DFT results

[r2SCAN] GdCoSi3 (space group I4mm): ⟨V_Bader⟩(Gd) = 16.1 Å^3, ⟨V_Bader⟩(Co) = 14.9 Å^3, ⟨V_Bader⟩(Si) = 15.7 Å^3
[r2SCAN+rVV10] Rb2ReI2Br4 (space group I4/m): ⟨V_Bader⟩(Rb) = 28.9 Å^3, ⟨V_Bader⟩(Re) = 15.7 Å^3, ⟨V_Bader⟩(I) = 44.9 Å^3, ⟨V_Bader⟩(Br) = 36.7 Å^3
[r2SCAN+rVV10] C36H26N8 (space group P-1): ⟨V_Bader⟩(C) = 10.2 Å^3, ⟨V_Bader⟩(H) = 6.6 Å^3, ⟨V_Bader⟩(N) = 14.0 Å^3
[r2SCAN] Sc4Ti2Ge3C3 (space group C2/c): ⟨V_Bader⟩(Sc) = 10.5 Å^3, ⟨V_Bader⟩(Ti) = 9.4 Å^3, ⟨V_Bader⟩(Ge) = 25.3 Å^3, ⟨V_Bader⟩(C) = 15.9 Å^3